harmonic transition-state theory on r2SCAN+rVV10//rev-vdW-DF2 predicts that the reaction Ru(cymene)(tmm)* → Ru(cymene)* + tmm* on Ru(0001) precovered with 7.5 O per nm² (1.59 nm² cell, cymene: p-cymene, tmm: trimethylenemethane) (remark: the same calculation in rev-vdW-DF2 missed its lab check on clean surfaces' barriers; only an estimate, as no saddle converged; may be too fast, as any rise to the separated fragments isn't counted) has a log10 of the forward rate constant in s⁻¹ (200 °C) of 10.4, a log10 of the forward rate constant in s⁻¹ (300 °C) of 10.8 and a log10 of the forward rate constant in s⁻¹ (400 °C) of 11.1.
harmonic transition-state theory on rev-vdW-DF2 gives the step c-[CH(O)CHCH$_2$CH$_2$CHCH](ad) → chd(ad) + O(ad) on the (100) facet of Rh (chd: 1,3-cyclohexadiene) (remark: this method missed its lab check on barriers) a log10 of the forward rate constant in s⁻¹ (200 °C) of 4.7, a log10 of the forward rate constant in s⁻¹ (300 °C) of 6.2, a log10 of the forward rate constant in s⁻¹ (400 °C) of 7.3 and a log10 of the backward rate constant in s⁻¹ (300 °C, per site at unit coverages) of -0.9.
harmonic transition-state theory on RPBE//rev-vdW-DF2 predicts that the reaction Ir(C2H4)(Cp)* → Ir(Cp)* + C2H4* on Ir(100) (remark: an adsorbate's ring lies on the surface, and has nearly left its metal; close to its periodic image, so may depend on the cell's size) has a log10 of the forward rate constant in s⁻¹ (200 °C) of -1.2, a log10 of the forward rate constant in s⁻¹ (300 °C) of 1.2 and a log10 of the forward rate constant in s⁻¹ (400 °C) of 2.8.
harmonic transition-state theory on r2SCAN+rVV10//rev-vdW-DF2 predicts that the reaction Al(CH3CH(CH2)CH3)(acac)* → Al(acac)* + CH3CH(CH2)CH3* on Al/Cu-terminated η2-CuAl(001) (axes b < c < a) (acac: acetylacetonate) (remark: the same calculation in rev-vdW-DF2 missed its lab check on barriers; the barrier may be too low, as DFT didn't follow the whole path; a much lower path may exist) has a log10 of the forward rate constant in s⁻¹ (200 °C) of -5.7, a log10 of the forward rate constant in s⁻¹ (300 °C) of -2.2, a log10 of the forward rate constant in s⁻¹ (400 °C) of 0.2 and a log10 of the backward rate constant in s⁻¹ (300 °C, per site at unit coverages) of 3.6.
harmonic transition-state theory on optB88-vdW//rev-vdW-DF2 gives the reaction Co(acac)2* → Co(CH3C(O)CHC(CH2)O)(acac)* + H* on Si-terminated CoSi2(111) precovered with 4.7 I per nm² (1.49 nm² cell, acac: acetylacetonate) (remark: the same calculation in rev-vdW-DF2 missed its lab check on clean surfaces' barriers; the layer rearranges into a higher form than its reference, and a lower one may exist; may be too fast, as any rise to the separated fragments isn't counted) a log10 of the forward rate constant in s⁻¹ (200 °C) of 4.7, a log10 of the forward rate constant in s⁻¹ (300 °C) of 5.8, a log10 of the forward rate constant in s⁻¹ (400 °C) of 6.6 and a log10 of the reaction probability per collision from the gas (300 °C, if the layer doesn't block it) of -2.6.
harmonic transition-state theory on optB88-vdW//rev-vdW-DF2 gives the surface reaction Hf(NH)Br$_4$_ads → Hf(NH)Br$_3$_ads + Br_ads on HfN(100), Hf/N termination (remark: the same calculation in rev-vdW-DF2 missed its lab check on barriers) a log10 of the forward rate constant in s⁻¹ (200 °C) of 8.5, a log10 of the forward rate constant in s⁻¹ (300 °C) of 9.2, a log10 of the forward rate constant in s⁻¹ (400 °C) of 9.6 and a log10 of the backward rate constant in s⁻¹ (300 °C, per site at unit coverages) of 3.1.
harmonic transition-state theory on rev-vdW-DF2 predicts that CH$_3$* → CH$_2$* + H*, Al/Cu-terminated θ-CuAl$_2$(101) (remark: this method missed its lab check on barriers) has a log10 of the forward rate constant in s⁻¹ (200 °C) of -0.9, a log10 of the forward rate constant in s⁻¹ (300 °C) of 1.4, a log10 of the forward rate constant in s⁻¹ (400 °C) of 3.0 and a log10 of the backward rate constant in s⁻¹ (300 °C, per site at unit coverages) of 6.4.
harmonic transition-state theory on optB88-vdW//rev-vdW-DF2 predicts that the reaction SiF* → F* + Si* on Si-terminated tetragonal WSi2(112) precovered with 12.1 O per nm² (1.24 nm² cell) (remark: the same calculation in rev-vdW-DF2 missed its lab check on clean surfaces' barriers; the surface itself rearranges; the layer rearranges into a higher form than its reference, and a lower one may exist; an adsorbed state may be short-lived; may include a further rebuilding of the surface) has a log10 of the forward rate constant in s⁻¹ (200 °C) of 7.6, a log10 of the forward rate constant in s⁻¹ (300 °C) of 8.4 and a log10 of the forward rate constant in s⁻¹ (400 °C) of 9.1.
harmonic transition-state theory on rev-vdW-DF2 gives the reaction Al(CH3)* + H* → Al* + CH4* on Al-terminated D023-ZrAl3(110) (remark: this method missed its lab check on barriers) a log10 of the forward rate constant in s⁻¹ (200 °C, per site at unit coverages) of -7.0, a log10 of the forward rate constant in s⁻¹ (300 °C, per site at unit coverages) of -3.5, a log10 of the forward rate constant in s⁻¹ (400 °C, per site at unit coverages) of -1.0 and a log10 of the backward rate constant in s⁻¹ (300 °C, per site at unit coverages) of -4.5.
harmonic transition-state theory on RPBE//rev-vdW-DF2 gives H$_2$O$_2$(ads) → OOH(ads) + H(ads) on Mo(110) at a CO precoverage of 12.5 nm⁻² (surface cell area 1.12 nm²) (remark: the barrier may be far too high, as the path may not begin at the reactant's lowest pose; only an estimate, as no saddle converged; may be too fast, as any rise to the separated fragments isn't counted; a reactant or product has no intact minimum; the reactant is unbound in this method, so this means little) a log10 of the forward rate constant in s⁻¹ (200 °C) of 8.2, a log10 of the forward rate constant in s⁻¹ (300 °C) of 9.1 and a log10 of the forward rate constant in s⁻¹ (400 °C) of 9.7.
harmonic transition-state theory on rev-vdW-DF2 predicts that the reaction H2* → 2 H* on Al-terminated Al3Ti(110) precovered with 21.4 H per nm² (surface cell area 1.4 nm²) (remark: this method missed its lab check on clean surfaces' barriers; the barrier may be too high, as the path starts above the reactants' lowest state; the layer rearranges into a higher form than its reference, and a lower one may exist; DFT didn't follow the whole path) has a log10 of the forward rate constant in s⁻¹ (200 °C) of -4.9, a log10 of the forward rate constant in s⁻¹ (300 °C) of -2.3, a log10 of the forward rate constant in s⁻¹ (400 °C) of -0.4 and a log10 of the reaction probability per collision from the gas (300 °C, if the layer doesn't block it) of -14.7.
harmonic transition-state theory on RPBE//rev-vdW-DF2 gives the elementary step Al(CH$_3$)$_2$Cl* + NiCl$_2$* → Al(CH$_3$)$_2$Cl$_2$* + NiCl* on Al/Ni-terminated NiAl(110) (remark: further bonds break past the saddle) a log10 of the forward rate constant in s⁻¹ (200 °C, per site at unit coverages) of 8.3, a log10 of the forward rate constant in s⁻¹ (300 °C, per site at unit coverages) of 9.0, a log10 of the forward rate constant in s⁻¹ (400 °C, per site at unit coverages) of 9.5 and a log10 of the backward rate constant in s⁻¹ (300 °C, per site at unit coverages) of 8.8.